unsupported 6-cation-layer ZrO2 (001) slab cleaved from the antipolar Pbca phase, indexed on a 10.1 × 5.3 × 5.1 Å cell, bare, doped with 2 N for O and 1 O vacancy per 53 Å² cell, dopants in the second cation layer
functional: one-shot HSE06 on r²SCAN+rVV10 orbitals and geometries
remark: the same calculation in r2SCAN+rVV10 missed its lab check; includes a lasting rearrangement of the host; includes a move of the O vacancy to the surface; the doped film is only metastable with the dopants in the middle; includes a rearrangement of a face with the dopants in the middle
segregation energy from the film's middle (negative if favorable): -0.406 eV per N